Computed values

r²SCAN predicts that a neutral vacancy on the palladium sublattice (V_Pd) (next to 3 Au and 9 Pd) in ZrPd₆Au₂ (space group C2/m) (36-atom host supercell) has an average outward breathing displacement of the defect's nearest neighbours of -0.024 angstrom and a maximum host-atom displacement of 0.086 angstrom. r²SCAN gives neutral antisite yttrium on the barium sublattice (Y_Ba) (site 2 of 2) in Ba₂LaYSe₄ (space group P2/m) (32-atom host supercell) an average outward breathing displacement of the defect's nearest neighbours of -0.194 angstrom and a maximum host-atom displacement of 0.215 angstrom. r²SCAN gives a neutral vacancy on the aluminum sublattice (V_Al) in RuCo₂NiAl₄ (space group P4/mmm) (32-atom host supercell) an average outward breathing displacement of the defect's nearest neighbours of -0.012 angstrom and a maximum host-atom displacement of 0.044 angstrom. HSE gives a neutral P-on-Ga antisite in Ga3Al4P7 (space group R3) (28-atom cell) an average outward breathing displacement of the defect's nearest neighbours of 0.035 angstrom and a maximum host-atom displacement of 0.306 angstrom. GGA-PBEsol predicts that a neutral vacancy on the magnesium sublattice (V_Mg) (next to 12 Mg) in Mg₁₄CrGa (space group P6̄m2) (32-atom host supercell) has an average outward breathing displacement of the defect's nearest neighbours of -0.033 angstrom and a maximum host-atom displacement of 0.074 angstrom. r²SCAN+D3(BJ) predicts that a neutral vacancy on the sulfur sublattice (V_S) (site 4 of 4) in Hf₂PtS₄Se₂ (space group P3m1) (36-atom host supercell) has an average outward breathing displacement of the defect's nearest neighbours of 0.068 angstrom and a maximum host-atom displacement of 0.069 angstrom. r²SCAN predicts that neutral antisite cadmium on the zirconium sublattice (Cd_Zr) in ZrCd₃ (space group Pm3̄m) (32-atom host supercell) has an average outward breathing displacement of the defect's nearest neighbours of 0.021 angstrom and a maximum host-atom displacement of 0.021 angstrom. r²SCAN gives a neutral P vacancy (site 2 of 2) in KNaMg2P2 (space group P4mm) (24-atom cell) an average outward breathing displacement of the defect's nearest neighbours of 0.029 angstrom and a maximum host-atom displacement of 0.152 angstrom. r²SCAN gives neutral antisite yttrium on the palladium sublattice (Y_Pd) in YPd₄Zn₈ (space group C2/m) (26-atom host supercell) an average outward breathing displacement of the defect's nearest neighbours of 0.200 angstrom and a maximum host-atom displacement of 0.484 angstrom. r²SCAN predicts that neutral antisite magnesium on the lanthanum sublattice (Mg_La) in MgLaRh₄ (space group F4̄3m) (24-atom host supercell) has an average outward breathing displacement of the defect's nearest neighbours of -0.114 angstrom and a maximum host-atom displacement of 0.206 angstrom. HSE gives neutral antisite rubidium on the cesium sublattice (Rb_Cs) in CsRb₂MgBr₅ (space group Immm) (36-atom host supercell) an average outward breathing displacement of the defect's nearest neighbours of -0.025 angstrom and a maximum host-atom displacement of 0.207 angstrom. r²SCAN+D3(BJ) predicts that neutral antisite magnesium on the zinc sublattice (Mg_Zn) (site 1 of 2) in MgSn₃Zn₂O₆ (space group Cm) (24-atom host supercell) has an average outward breathing displacement of the defect's nearest neighbours of 0.024 angstrom and a maximum host-atom displacement of 0.064 angstrom. r²SCAN gives a neutral vacancy on the selenium sublattice (V_Se) (3-fold site) in Pd₅Se₈ (space group I4̄m2) (26-atom host supercell) an average outward breathing displacement of the defect's nearest neighbours of -0.003 angstrom and a maximum host-atom displacement of 0.107 angstrom. r²SCAN predicts that a neutral vacancy on the carbon sublattice (V_C) (site 2 of 3) in Sc₈C₅ (space group C2/m) (26-atom host supercell) has an average outward breathing displacement of the defect's nearest neighbours of 0.077 angstrom and a maximum host-atom displacement of 0.108 angstrom. r²SCAN gives a neutral Cu-on-Ag antisite (4-fold site) in La2Ag3CuAl4 (space group P-4m2) (40-atom cell) an average outward breathing displacement of the defect's nearest neighbours of -0.123 angstrom and a maximum host-atom displacement of 0.124 angstrom. GGA-PBEsol predicts that neutral antisite palladium on the calcium sublattice (Pd_Ca) in Ca₂Pd₃AuSi₄ (space group P4̄m2) (30-atom host supercell) has an average outward breathing displacement of the defect's nearest neighbours of -0.015 angstrom and a maximum host-atom displacement of 0.097 angstrom.